Calculated properties

4H-silicon carbide in P6_3mc, carbon vacancy neighboring phosphorus incorporated on the silicon sublattice (VC–PSi), 4H, q = +1, C site (4 × Si at 1.88–1.90 Å) + Si site (4 × C at 1.89–1.90 Å) by DFT (r2SCAN) (remark: such values missed their lab check) → initial-state C 1s core-level shift (CLS) in binding energy vs. pristine bulk, mean over 3 atoms 2.4 Å from the defect centre 0.84 eV, initial-state C 1s core-level shift (CLS) in binding energy vs. pristine bulk, mean over 6 atoms 3.2 Å from the defect centre 0.71 eV